Task: estimate the r2SCAN+rVV10 result for the reaction Mo(CO)5* + H2 → Mo(CO)4(H2)* + CO on a-HfO₂ slab with 6.7 OH per nm² following Mo(CO)₆ → Mo(CO)₅(ads) + CO(g) (1.19 nm² cell) (remark: not checked against measurements; one patch of a glass that a learned potential made).
Answer: energy change of reaction from isolated reactants to adsorbed products 0.65 eV, ΔE, separated reactants → separated products 1.03 eV and reaction energy for desorption of the gaseous product 0.38 eV